Compound & Space group & Method & Average volume per atom [Å³ per atom] \\
\hline
monoclinic Bi$_2$Al$_8$O$_{15}$ & C2/c & DFT (r2SCAN) & 10.0 \\
orthorhombic NaMn$_2$FeO$_6$ & Pnma & PBE0 & 10.0 \\
orthorhombic Pr$_2$PdSn$_6$ & Cmmm & DFT (r2SCAN) & 26.7 \\
BaSr3Ge2 & P21/m & DFT (r2SCAN) & 35.1 \\
rhombohedral Zr$_3$C$_2$Cl$_2$ & R$\bar{3}$m & DFT (r2SCAN) & 17.3 \\
monoclinic Rb$_2$KZr$_2$I$_7$ & C2/c & r2SCAN+rVV10 & 39.5 \\
Na6Pt2Te3 & P6/mmm & r2SCAN+rVV10 & 31.3 \\
cubic BeWO$_4$ (beryllium tungstate) & F$\bar{4}$3m & DFT (r2SCAN) & 19.9 \\
In16Ga15Si2P31 & Pm & r2SCANh & 22.8 \\
Hf6Hg4C5 & P-3m1 & DFT (r2SCAN) & 16.5 \\
CsRbTe & F-43m & r2SCAN+rVV10 & 54.6 \\
orthorhombic Rb$_2$GeCl$_4$ & Pnma & r2SCAN+rVV10 & 30.1 \\